Within HSE06 hybrid DFT, Ge substituting for Si in a sheet of SiP (1 in 32) is found to have an E_vac − E_VBM of 6.4 eV.

a (010)-oriented orthorhombic MgZnSe₂ surface in #26 (14.2 Å thin film) was studied in r2SCAN+D3(BJ)+SOC, where its theoretical Eg equals 2.6 eV.

A neutral As vacancy (V_As) (site 5 of 7) in rhombohedral InGa₅AlAs₇ in #160 (42 atoms/cell) was studied in GGA-PBEsol (remark: doubtful), where its net spin magnetisation per cell equals 0.095 μB and its largest on-site spin moment equals 0.012 μB.

Within vdW-DF-cx, rhombohedral SrCoGe₂ in #166 is found to have a density of electronic states g(E) within roughly 0.2 eV on either side of the Fermi level of 0.765 states/eV per atom, a Fermi velocity averaged over the Fermi surface of 3.208 10⁵ m/s, a spin polarization around the Fermi energy of -18.43 % and a largest on-site spin moment of 0.320 μB.

A neutral Ga vacancy (V_Ga) in tetragonal In₂GaP₃ in #115 (24 atoms/cell) was studied in r2SCAN+D4 (remark: doubtful: the moment doesn't fit the electron count, so bands are partly filled on this k-mesh), where its net spin magnetisation per cell equals 0.808 μB and its largest on-site spin moment equals 0.329 μB.

Within r2SCAN meta-GGA, MoW3Ru10Cu2 in Imm2 is found to have a V/N of 14 Å^3/atom.

Within HSE06 hybrid DFT, a (100)-oriented tetragonal Cs₂SCl₄Br₂ surface in #139 (11.1 Å thin film) is found to have a theoretical Eg of 2.9 eV.

A Cd dopant on a Pd site (Cd_Pd) (next to 7 Ge and 1 Pd) in rhombohedral Pd₃Ge₄ in #166 (1 out of 12) was studied in AM05, where its density of electronic states g(E) within roughly 0.4 eV on either side of the Fermi level equals 0.401 states/eV per atom.